First-principles data

tetragonal LaFe2P2 (I4/mmm), (001) slab, terminated by half a plane of La over P by r2SCAN → surface energy 1.15 J/m²
tetragonal Mn2As (P4/nmm), (001) slab, terminated by Mn over As by r2SCAN → surface energy 0.76 J/m²
orthorhombic LaBO3 (Pnma), (100) slab, terminated by BO3 over 2 La by r2SCAN → surface energy 0.99 J/m²
orthorhombic Ca3Cu4Si4 (Immm), (100) slab, terminated by Ca3Cu4Si4 over Ca3Cu4Si4 by r2SCAN → surface energy 1.31 J/m²
orthorhombic HoZn2 (Imma), (011) slab, terminated by HoZn over Zn by r2SCAN → surface energy 1.13 J/m²
lacunar spinel GeV4S8, (110) slab, terminated by S over half a plane of S and V by r2SCAN → surface energy 0.60 J/m²
rhombohedral Sb2TeSe2 (R-3m), (0001) slab, terminated by Se over Sb by r²SCAN+rVV10 → surface energy 0.16 J/m²
hexagonal Ca2PdAl3 (P63/mmc), (0001) slab, terminated by half a plane of Pd over Ca by r2SCAN → surface energy 1.18 J/m²
monoclinic Sr3WO6 (C2/m), (111) slab, terminated by O over O and O by r2SCAN → surface energy 0.84 J/m²
wurtzite ZnO (P63mc), (10-10) surface, ending in ZnO over ZnO by r2SCAN → surface energy 1.11 J/m²
tetragonal ordered Cd0.5Zn0.5Se (P-4m2), (001) slab, terminated by half a plane of Zn over Se by r²SCAN+rVV10 → surface energy 0.61 J/m²
orthorhombic LaNi2Al5 (Immm), (100) slab, terminated by LaNi2Al5 over LaNi2Al5 by r2SCAN → surface energy 1.58 J/m²
tetragonal Pr5Tl3 (I4/mcm), (100) slab, terminated by Pr over Tl by r2SCAN → surface energy 0.99 J/m²
monoclinic La2SiO5, (100) slab, terminated by O over La by r2SCAN → surface energy 0.93 J/m²
hexagonal Y2NiAs2 (P63/mmc), (10-10) slab, terminated by As (out of Y2As) over 2 Y (out of Y2As) and Ni2As2 by r2SCAN → surface energy 1.32 J/m²
rhombohedral Ni3(O2)4 (R-3), (01-12) slab, terminated by half a plane of NiO2 over O by r2SCAN → surface energy 0.72 J/m²
MgZn2N2 (P-3m1), (10-11) surface, ending in Zn over N by r2SCAN → surface energy 1.13 J/m²
LuCoC (P42/mmc), (001) surface, ending in half a plane of Lu over CoC by r2SCAN → surface energy 2.36 J/m²
orthorhombic Y6GaAl2 (Immm), (110) slab, terminated by half a plane of Ga over Y by r2SCAN → surface energy 1.14 J/m²
NiRhAs (P4/nmm), (100) surface, ending in NiRhAs over NiRhAs by r2SCAN → surface energy 1.66 J/m²
monoclinic LaAl3O6 (C2/c), (110) slab, terminated by O over LaAlO2 by r2SCAN → surface energy 1.29 J/m²
SrZn2N2 (P-3m1), (10-10) surface, ending in half a plane of Sr over ZnN by r2SCAN (remark: The ionisation energy lies outside the usual range, so it may be wrong) → surface energy 0.95 J/m²
monoclinic Ge3SeS2 (P21/m), (10-2) slab, terminated by Ge over GeS by r²SCAN+rVV10 → surface energy 0.27 J/m²
tetragonal SrMnGe (P4/nmm), (001) slab, terminated by Sr over Ge by r2SCAN → surface energy 0.37 J/m²